Relaxed structures from a DFT study of Si on Ge's site at the Lomer edge dislocation in Ge (Fd-3m)

They can include metastable forms and reference structures, such as a clean host or a free molecule. Learned potentials proposed many of the starting structures, and made any amorphous part.

The defect in the dipole's cell (Ge559Si), relaxed in r2SCAN:
560
Lattice="19.962 -20.1924 -2.0262 19.9653 20.1924 1.9898 0 0 16.0607" pbc="T T T"
Ge 30.608 -4.752 -0.061
Ge 20.044 -18.036 -0.018
Ge 18.165 -16.553 -0.019
Ge 22.15 -16.591 -0.021
Ge 20.487 -12.272 -0.019
Ge 24.499 -12.27 -0.024
Ge 16.585 -12.211 -0.014
Ge 12.657 -12.086 -0.012
Ge 10.644 -10.763 -0.01
Ge 14.661 -10.764 -0.014
Ge 18.557 -10.793 -0.016
Ge 22.497 -10.821 -0.022
Ge 26.568 -10.846 -0.026
Ge 8.647 -6.772 -0.008
Ge 12.642 -6.771 -0.012
Ge 16.518 -6.608 -0.014
Ge 20.394 -6.491 -0.02
Ge 24.427 -6.451 -0.025
Ge 28.561 -6.299 -0.034
Ge 32.656 -6.299 -0.035
Ge 10.643 -5.474 -0.01
Ge 6.782 -5.264 -0.008
Ge 14.506 -5.264 -0.012
Ge 18.354 -5.057 -0.017
Ge 22.334 -5.034 -0.021
Ge 26.4 -4.956 -0.026
Ge 34.816 -4.956 -0.032
Ge 9.398 -1.31 -0.009
Ge 11.891 -1.31 -0.01
Ge 5.634 -0.822 -0.004
Ge 15.654 -0.821 -0.016
Ge 1.602 -0.747 -0.002
Ge 19.688 -0.747 -0.018
Ge 23.73 -0.695 -0.021
Ge 37.488 -0.693 -0.036
Ge 27.846 -0.566 -0.032
Ge 33.373 -0.564 -0.04
Ge 19.682 -19.444 1.99
Ge 22.332 -15.157 1.987
Ge 18.352 -15.134 1.989
Ge 20.391 -13.7 1.987
Ge 24.423 -13.737 1.983
Ge 16.516 -13.582 1.993
Ge 10.645 -9.427 1.998
Ge 14.661 -9.424 1.994
Ge 18.558 -9.398 1.992
Ge 22.498 -9.368 1.985
Ge 26.572 -9.338 1.979
Ge 30.608 -9.332 1.979
Ge 8.631 -8.103 1.999
Ge 12.656 -8.102 1.996
Ge 16.586 -7.979 1.993
Ge 20.487 -7.919 1.989
Ge 24.5 -7.918 1.983
Ge 28.586 -7.819 1.977
Ge 10.644 -4.172 1.998
Ge 6.87 -3.903 2
Ge 14.42 -3.903 1.996
Ge 18.172 -3.64 1.99
Ge 22.155 -3.6 1.986
Ge 26.271 -3.493 1.982
Ge 34.948 -3.493 1.975
Ge 30.61 -3.238 1.971
Ge 8.872 -2.598 1.998
Ge 12.417 -2.599 1.997
Ge 5.191 -2.219 2.003
Ge 16.097 -2.218 1.992
Ge 20.049 -2.154 1.99
Ge 24.07 -2.112 1.987
Ge 37.146 -2.111 1.972
Ge 28.243 -1.97 1.983
Ge 32.975 -1.97 1.975
Ge 8.274 1.972 2.001
Ge 13.016 1.972 1.994
Ge 4.103 2.112 2.005
Ge 17.187 2.113 1.99
Ge 21.209 2.156 1.987
Ge 25.163 2.215 1.982
Ge 36.056 2.217 1.971
Ge 28.837 2.601 1.979
Ge 32.382 2.599 1.979
Ge 10.644 3.24 1.998
Ge 6.302 3.496 2.001
Ge 14.987 3.496 1.994
Ge 19.102 3.602 1.99
Ge 23.087 3.639 1.986
Ge 26.835 3.905 1.981
Ge 34.382 3.906 1.977
Ge 30.61 4.174 1.979
Ge 8.62 7.829 1.999
Ge 12.671 7.829 1.996
Ge 16.754 7.922 1.993
Ge 20.768 7.921 1.988
Ge 24.668 7.981 1.984
Ge 28.598 8.104 1.981
Ge 10.645 9.337 1.998
Ge 14.684 9.346 1.995
Ge 18.756 9.37 1.992
Ge 22.696 9.4 1.985
Ge 26.593 9.427 1.983
Ge 24.736 13.584 1.984
Ge 16.829 13.741 1.993
Ge 20.86 13.701 1.989
Ge 22.899 15.135 1.987
Ge 18.919 15.159 1.99
Ge 20.046 -18.036 3.997
Ge 18.168 -16.55 3.997
Ge 22.151 -16.591 3.994
Ge 20.487 -12.272 3.996
Ge 24.501 -12.269 3.99
Ge 16.585 -12.211 4.001
Ge 12.657 -12.087 4.003
Ge 10.644 -10.763 4.005
Ge 14.66 -10.764 4.002
Ge 18.557 -10.793 3.999
Ge 22.497 -10.821 3.993
Ge 26.57 -10.844 3.988
Ge 8.647 -6.772 4.007
Ge 12.642 -6.771 4.003
Ge 16.518 -6.608 4.001
Ge 20.393 -6.491 3.995
Ge 24.426 -6.451 3.991
Ge 28.558 -6.304 3.988
Ge 32.66 -6.305 3.986
Ge 10.643 -5.474 4.005
Ge 6.783 -5.264 4.007
Ge 14.506 -5.264 4.003
Ge 18.354 -5.057 3.998
Ge 22.333 -5.034 3.994
Ge 26.398 -4.955 3.99
Ge 34.817 -4.955 3.983
Ge 30.608 -4.772 3.983
Ge 9.398 -1.31 4.006
Ge 11.891 -1.31 4.005
Ge 5.635 -0.822 4.011
Ge 15.653 -0.82 3.999
Ge 1.604 -0.746 4.013
Ge 19.686 -0.746 3.997
Ge 23.727 -0.694 3.994
Ge 37.491 -0.692 3.979
Ge 27.831 -0.554 3.99
Ge 33.388 -0.554 3.983
Ge 7.864 0.556 4.009
Ge 13.424 0.556 4.002
Ge 3.76 0.694 4.013
Ge 17.529 0.696 3.998
Ge 21.57 0.748 3.994
Ge 25.603 0.822 3.993
Ge 35.615 0.823 3.981
Ge 29.363 1.313 3.987
Ge 31.855 1.313 3.987
Ge 10.645 4.777 4.005
Ge 6.435 4.959 4.009
Ge 14.856 4.959 4.002
Ge 18.921 5.036 3.997
Ge 22.902 5.057 3.993
Ge 26.748 5.266 3.989
Ge 34.47 5.267 3.985
Ge 30.611 5.476 3.986
Ge 8.593 6.31 4.006
Ge 12.696 6.309 4.004
Ge 16.828 6.454 4.001
Ge 20.863 6.492 3.996
Ge 24.737 6.61 3.991
Ge 28.612 6.773 3.989
Ge 32.606 6.775 3.985
Ge 18.756 10.823 3.999
Ge 22.696 10.795 3.993
Ge 26.593 10.766 3.991
Ge 14.683 10.854 4
Ge 24.668 12.213 3.991
Ge 16.753 12.274 4.001
Ge 20.766 12.273 3.996
Ge 12.667 12.373 4.001
Ge 19.1 16.593 3.998
Ge 23.083 16.552 3.995
Ge 21.205 18.038 3.995
Ge 19.682 -19.444 6.005
Ge 22.333 -15.156 6.002
Ge 18.352 -15.134 6.007
Ge 20.391 -13.7 6.004
Ge 24.424 -13.736 5.999
Ge 16.516 -13.582 6.009
Ge 10.645 -9.427 6.013
Ge 14.661 -9.424 6.009
Ge 18.558 -9.398 6.007
Ge 22.498 -9.368 6
Ge 26.57 -9.341 5.997
Ge 30.608 -9.332 5.995
Ge 8.631 -8.103 6.015
Ge 12.656 -8.102 6.011
Ge 16.586 -7.979 6.008
Ge 20.486 -7.919 6.004
Ge 24.499 -7.918 5.999
Ge 28.582 -7.824 5.996
Ge 10.644 -4.172 6.013
Ge 6.87 -3.903 6.015
Ge 14.42 -3.903 6.011
Ge 18.171 -3.64 6.005
Ge 22.154 -3.6 6.001
Ge 26.268 -3.493 5.997
Ge 34.95 -3.493 5.991
Ge 30.609 -3.237 5.995
Ge 8.872 -2.597 6.013
Ge 12.417 -2.599 6.013
Ge 5.192 -2.219 6.018
Ge 16.097 -2.218 6.007
Ge 20.047 -2.154 6.005
Ge 24.069 -2.111 6.002
Ge 37.148 -2.11 5.987
Ge 28.239 -1.969 5.998
Ge 32.978 -1.969 5.991
Ge 8.274 1.972 6.016
Ge 13.016 1.972 6.01
Ge 4.104 2.113 6.02
Ge 17.186 2.113 6.005
Ge 21.207 2.156 6.002
Ge 25.158 2.219 6
Ge 36.06 2.221 5.989
Ge 28.837 2.602 5.994
Ge 32.381 2.6 5.994
Ge 10.643 3.241 6.013
Ge 6.302 3.497 6.016
Ge 14.986 3.496 6.01
Ge 19.101 3.602 6.006
Ge 23.084 3.641 6.002
Ge 26.834 3.905 5.996
Ge 34.383 3.906 5.993
Ge 30.61 4.176 5.994
Ge 8.62 7.83 6.014
Ge 12.671 7.829 6.011
Ge 16.753 7.923 6.008
Ge 20.768 7.92 6.003
Ge 24.668 7.981 5.999
Ge 28.598 8.104 5.997
Ge 10.645 9.338 6.013
Ge 14.683 9.348 6.009
Ge 18.756 9.37 6.007
Ge 22.696 9.4 6
Ge 26.593 9.426 5.998
Ge 24.737 13.584 5.999
Ge 16.829 13.741 6.009
Ge 20.861 13.701 6.004
Ge 22.899 15.135 6.002
Ge 18.92 15.159 6.005
Ge 20.044 -18.036 8.013
Ge 18.165 -16.553 8.014
Ge 22.15 -16.591 8.009
Ge 20.487 -12.271 8.012
Ge 24.5 -12.269 8.007
Ge 16.585 -12.211 8.016
Ge 12.657 -12.086 8.018
Ge 10.644 -10.763 8.02
Ge 14.66 -10.764 8.017
Ge 18.557 -10.793 8.015
Ge 22.497 -10.82 8.008
Ge 26.569 -10.844 8.006
Ge 8.647 -6.772 8.022
Ge 12.642 -6.771 8.018
Ge 16.518 -6.608 8.016
Ge 20.393 -6.491 8.011
Ge 24.426 -6.451 8.006
Ge 28.557 -6.305 8.004
Ge 32.66 -6.305 8.002
Ge 10.643 -5.474 8.021
Ge 6.783 -5.264 8.023
Ge 14.506 -5.264 8.018
Ge 18.354 -5.057 8.013
Ge 22.333 -5.034 8.01
Ge 26.398 -4.955 8.005
Ge 34.818 -4.956 7.999
Ge 30.608 -4.773 8.006
Ge 9.398 -1.31 8.021
Ge 11.891 -1.31 8.02
Ge 5.635 -0.822 8.026
Ge 15.653 -0.821 8.015
Ge 1.604 -0.746 8.028
Ge 19.686 -0.746 8.013
Ge 23.726 -0.694 8.009
Ge 37.491 -0.693 7.995
Ge 27.83 -0.554 8.005
Ge 33.388 -0.553 7.998
Ge 7.864 0.556 8.024
Ge 13.424 0.556 8.017
Ge 3.76 0.695 8.028
Ge 17.529 0.696 8.013
Ge 21.569 0.748 8.01
Ge 25.603 0.822 8.008
Ge 35.616 0.823 7.997
Ge 29.363 1.313 8.002
Ge 31.855 1.313 8.002
Ge 10.645 4.777 8.021
Ge 6.435 4.96 8.024
Ge 14.856 4.959 8.017
Ge 18.921 5.037 8.013
Ge 22.902 5.057 8.011
Ge 26.748 5.266 8.004
Ge 34.47 5.267 8
Ge 30.61 5.476 8.003
Ge 8.593 6.31 8.022
Ge 12.696 6.31 8.019
Ge 16.827 6.456 8.016
Ge 20.862 6.493 8.012
Ge 24.736 6.61 8.006
Ge 28.612 6.773 8.005
Ge 32.606 6.775 8.001
Ge 18.756 10.823 8.014
Ge 22.696 10.795 8.008
Ge 26.593 10.766 8.006
Ge 14.685 10.851 8.018
Ge 24.668 12.213 8.007
Ge 16.754 12.274 8.016
Ge 20.766 12.273 8.011
Ge 12.671 12.368 8.02
Ge 19.101 16.593 8.013
Ge 23.083 16.552 8.01
Ge 21.206 18.038 8.01
Ge 19.68 -19.445 10.02
Ge 22.332 -15.157 10.017
Ge 18.352 -15.134 10.021
Ge 20.391 -13.699 10.018
Ge 24.423 -13.737 10.014
Ge 16.516 -13.582 10.024
Ge 10.645 -9.426 10.028
Ge 14.661 -9.424 10.024
Ge 18.558 -9.398 10.022
Ge 22.498 -9.368 10.016
Ge 26.571 -9.339 10.014
Ge 30.608 -9.331 10.011
Ge 8.631 -8.103 10.03
Ge 12.656 -8.101 10.026
Ge 16.586 -7.979 10.024
Ge 20.487 -7.919 10.019
Ge 24.5 -7.918 10.014
Ge 28.585 -7.819 10.015
Ge 10.644 -4.172 10.028
Ge 6.87 -3.903 10.03
Ge 14.42 -3.903 10.026
Ge 18.172 -3.64 10.02
Ge 22.154 -3.6 10.017
Ge 26.27 -3.494 10.013
Ge 34.948 -3.494 10.007
Ge 30.608 -3.236 10.017
Ge 8.872 -2.598 10.029
Ge 12.417 -2.599 10.028
Ge 5.191 -2.219 10.034
Ge 16.097 -2.218 10.022
Ge 20.048 -2.154 10.02
Ge 24.07 -2.112 10.017
Ge 37.146 -2.111 10.002
Ge 28.241 -1.97 10.012
Ge 32.975 -1.97 10.004
Ge 8.273 1.972 10.031
Ge 13.016 1.972 10.025
Ge 4.104 2.112 10.036
Ge 17.187 2.113 10.021
Ge 21.208 2.156 10.018
Ge 25.163 2.215 10.018
Ge 36.055 2.216 10.008
Ge 28.837 2.601 10.009
Ge 32.382 2.599 10.01
Ge 10.643 3.241 10.028
Ge 6.302 3.497 10.031
Ge 14.986 3.496 10.025
Ge 19.102 3.602 10.021
Ge 23.087 3.639 10.019
Ge 26.834 3.905 10.012
Ge 34.382 3.906 10.008
Ge 30.609 4.174 10.01
Ge 8.62 7.83 10.03
Ge 12.671 7.829 10.027
Ge 16.753 7.923 10.024
Ge 20.767 7.921 10.019
Ge 24.668 7.981 10.014
Ge 28.598 8.104 10.012
Ge 10.645 9.338 10.029
Ge 14.683 9.348 10.027
Ge 18.755 9.371 10.022
Ge 22.696 9.4 10.016
Ge 26.593 9.427 10.013
Ge 24.737 13.584 10.014
Ge 16.829 13.741 10.024
Ge 20.861 13.701 10.019
Ge 22.899 15.135 10.017
Ge 18.92 15.159 10.02
Ge 20.044 -18.036 12.027
Ge 18.166 -16.552 12.028
Ge 22.15 -16.591 12.024
Ge 20.487 -12.272 12.027
Ge 24.499 -12.27 12.022
Ge 16.585 -12.211 12.031
Ge 12.657 -12.086 12.033
Ge 10.644 -10.763 12.036
Ge 14.66 -10.764 12.032
Ge 18.557 -10.793 12.03
Ge 22.497 -10.821 12.023
Ge 26.568 -10.846 12.02
Ge 8.647 -6.772 12.038
Ge 12.642 -6.771 12.034
Ge 16.518 -6.608 12.032
Ge 20.394 -6.491 12.026
Ge 24.427 -6.451 12.022
Ge 28.562 -6.298 12.024
Ge 32.656 -6.299 12.022
Ge 10.643 -5.474 12.036
Ge 6.783 -5.264 12.038
Ge 14.506 -5.264 12.033
Ge 18.355 -5.057 12.028
Ge 22.335 -5.034 12.025
Ge 26.4 -4.955 12.021
Ge 34.816 -4.956 12.015
Ge 30.609 -4.75 12.049
Ge 9.398 -1.31 12.036
Ge 11.891 -1.31 12.035
Ge 5.634 -0.822 12.042
Ge 15.654 -0.821 12.03
Ge 1.601 -0.747 12.044
Ge 19.688 -0.747 12.028
Ge 23.73 -0.695 12.025
Ge 37.488 -0.694 12.01
Ge 27.847 -0.565 12.028
Ge 33.37 -0.565 12.02
Ge 7.863 0.555 12.039
Ge 13.424 0.556 12.032
Ge 3.758 0.694 12.043
Ge 17.53 0.695 12.028
Ge 21.572 0.748 12.025
Ge 25.611 0.814 12.027
Ge 35.607 0.815 12.016
Ge 29.364 1.314 12.018
Ge 31.853 1.314 12.018
Ge 10.645 4.777 12.036
Ge 6.434 4.959 12.039
Ge 14.856 4.958 12.032
Ge 18.921 5.036 12.028
Ge 22.902 5.058 12.025
Ge 26.748 5.267 12.02
Ge 34.47 5.267 12.016
Ge 30.61 5.476 12.017
Ge 8.593 6.309 12.037
Ge 12.696 6.309 12.034
Ge 16.828 6.454 12.031
Ge 20.862 6.493 12.027
Ge 24.737 6.61 12.021
Ge 28.612 6.774 12.02
Ge 32.606 6.776 12.016
Ge 18.756 10.824 12.03
Ge 22.696 10.795 12.023
Ge 26.593 10.767 12.021
Ge 14.683 10.854 12.035
Ge 24.668 12.213 12.022
Ge 16.753 12.274 12.032
Ge 20.766 12.273 12.026
Ge 12.667 12.373 12.038
Ge 19.1 16.593 12.029
Ge 23.083 16.552 12.025
Ge 21.205 18.038 12.026
Ge 19.68 -19.445 14.035
Ge 22.332 -15.157 14.033
Ge 18.352 -15.134 14.036
Ge 20.391 -13.699 14.033
Ge 24.423 -13.738 14.029
Ge 16.516 -13.582 14.039
Ge 10.645 -9.426 14.043
Ge 14.661 -9.424 14.04
Ge 18.558 -9.398 14.037
Ge 22.498 -9.368 14.031
Ge 26.569 -9.342 14.027
Ge 30.608 -9.333 14.025
Ge 8.631 -8.103 14.045
Ge 12.656 -8.101 14.041
Ge 16.586 -7.979 14.039
Ge 20.487 -7.919 14.034
Ge 24.499 -7.919 14.029
Ge 28.581 -7.824 14.025
Ge 10.644 -4.172 14.043
Ge 6.869 -3.903 14.045
Ge 14.421 -3.903 14.041
Ge 18.175 -3.639 14.035
Ge 22.162 -3.6 14.032
Ge 26.286 -3.492 14.028
Ge 34.932 -3.493 14.022
Si 30.61 -3.254 14.025
Ge 8.871 -2.598 14.044
Ge 12.417 -2.599 14.043
Ge 5.189 -2.219 14.049
Ge 16.099 -2.218 14.037
Ge 20.053 -2.155 14.035
Ge 24.079 -2.112 14.032
Ge 37.137 -2.111 14.017
Ge 28.29 -1.996 14.028
Ge 32.928 -1.996 14.021
Ge 8.274 1.971 14.047
Ge 13.016 1.972 14.04
Ge 17.187 2.113 14.036
Ge 21.209 2.156 14.033
Ge 25.161 2.216 14.031
Ge 36.057 2.217 14.02
Ge 28.837 2.602 14.025
Ge 32.381 2.6 14.025
Ge 10.644 3.24 14.043
Ge 6.301 3.496 14.047
Ge 14.987 3.496 14.04
Ge 19.102 3.602 14.036
Ge 23.086 3.64 14.033
Ge 26.834 3.905 14.027
Ge 34.383 3.906 14.023
Ge 30.609 4.175 14.025
Ge 8.62 7.829 14.045
Ge 12.671 7.829 14.042
Ge 16.754 7.922 14.039
Ge 20.768 7.921 14.034
Ge 24.669 7.981 14.029
Ge 28.598 8.104 14.027
Ge 10.645 9.337 14.043
Ge 14.684 9.346 14.041
Ge 18.756 9.37 14.037
Ge 22.696 9.4 14.031
Ge 26.593 9.427 14.029
Ge 24.737 13.584 14.029
Ge 16.829 13.741 14.04
Ge 20.86 13.701 14.035
Ge 22.899 15.135 14.032
Ge 18.919 15.159 14.036
Ge 4.103 2.112 14.051
Ge 13.424 0.556 16.047
Ge 17.53 0.695 16.043
Ge 21.572 0.748 16.04
Ge 25.611 0.814 16.034
Ge 35.607 0.816 16.023
Ge 29.364 1.313 16.032
Ge 31.854 1.313 16.032
Ge 14.856 4.958 16.047
Ge 18.921 5.036 16.043
Ge 22.902 5.058 16.04
Ge 26.748 5.267 16.035
Ge 34.47 5.267 16.03
Ge 30.61 5.477 16.033
Ge 12.696 6.309 16.05
Ge 16.828 6.454 16.046
Ge 20.862 6.493 16.042
Ge 24.737 6.61 16.036
Ge 28.612 6.774 16.035
Ge 32.606 6.776 16.031
Ge 14.685 10.85 16.048
Ge 18.756 10.823 16.045
Ge 22.696 10.795 16.038
Ge 26.593 10.767 16.036
Ge 24.668 12.213 16.037
Ge 16.754 12.273 16.046
Ge 20.766 12.273 16.041
Ge 12.671 12.368 16.05
Ge 19.093 16.593 16.044
Ge 23.08 16.552 16.041
Ge 21.201 18.037 16.041
Ge 7.863 0.555 16.054
Ge 3.758 0.694 16.058
Ge 10.645 4.776 16.051
Ge 6.434 4.959 16.054
Ge 8.593 6.309 16.052
